Calculated properties

According to r²SCAN, the (1 3 1) face of GaSb₂Sm (C222₁) (remark: on the Sm side of (131), N next to Ga and Sm, H to Sb and Sm) has a r²SCAN barrier height ΔE‡ for dissociating adsorbed NH₃ of 1.19 eV, a r2SCAN activation energy for NH₃ dissociation from the gas phase of 0.05 eV, a final-state energy for NH₃ dissociation onto adjacent sites (r2SCAN) of -0.56 eV and a DFT-r2SCAN transition-state energy for bond cleavage in NH₃ of 0.049 eV. At the r²SCAN level, the (0 0 1) face of ordered SrIn₀.₅Al₁.₅ (Cm) (remark: on the SrAl side of (001), N next to Sr, H to Al and Sr) shows a r²SCAN barrier height ΔE‡ for dissociating adsorbed NH₃ of 0.88 eV, a r2SCAN activation energy for NH₃ dissociation from the gas phase of 0.13 eV and a DFT-r2SCAN transition-state energy for bond cleavage in NH₃ of 0.128 eV.